Calculated properties

Compound	Symmetry	System	Theory	Remark	Surface formation energy [J/m2]
Zr4CuAl7(11-20) surface	P-3m1, No. 164	-	r²SCAN	-	1.78
Sr2Zn3In5(130) surface	Ibam, No. 72	-	r²SCAN	-	0.75
Mn5Ga2Si(100) surface	I4/mmm, No. 139	-	r²SCAN	-	1.55
Bi8In3IrTa3SbO28(01-1) surface	P1, No. 1	-	r²SCAN	may be polar	0.89
Mg3Zn16AlO(OH)20F19(001) surface	P1, No. 1	-	r²SCAN	-	0.73
La3GaSe6(110) surface	Cmc2_1, No. 36	-	r2SCAN+rVV10	-	0.61
Y3Cu2Al9(110) surface	Immm, No. 71	-	r²SCAN	-	1.33
NbV3Re4	I4/mmm	(112) surface	r²SCAN	-	3.60
Li2Mg2Hg3Al2S9(132) surface	Cm, No. 8	-	r2SCAN+rVV10	-	0.63
Pd2CuB	Cmcm	(130) surface	r²SCAN	-	1.39
gadolinium zirconate(110) surface	Fd-3m, No. 227	-	r²SCAN	-	1.35
BGSe(010) surface	Pc, No. 7	-	r2SCAN+rVV10	-	0.60
BaBi2O4	C2/c	(20-1) surface	r2SCAN+U	-	0.31
skutterudite Co2Ge3S3	R-3	(10-11) surface, no spin	r²SCAN	-	1.03
Co4Ge3As(010) surface	Pmn2_1, No. 31	-	r²SCAN	-	1.85
Zn24Be7PtTe32(10-1) surface	C2, No. 5	-	r²SCAN	-	0.47
Sc2Pt5Al	Pbam	(031) surface	r²SCAN	-	1.55
Pb3HgRu4O14(10-11) surface	R-3m, No. 166	-	r²SCAN	-	0.90
K2Ba9Sn3O4(001) surface	Cmmm, No. 65	-	r2SCAN+rVV10	-	0.64
Y5Ge4Se14(001) surface	P-1, No. 2	-	r2SCAN+rVV10	-	0.14
LiPdAl2(111) surface	Fm-3m, No. 225	-	r²SCAN	-	1.25
CuGaAl(331) surface	F-43m, No. 216	-	r²SCAN	-	1.29
Ba2PdH4(010) surface	Pnma, No. 62	-	r2SCAN+rVV10	-	0.57
CsYSe2	R-3m	(10-11) surface	r2SCAN+rVV10	-	0.55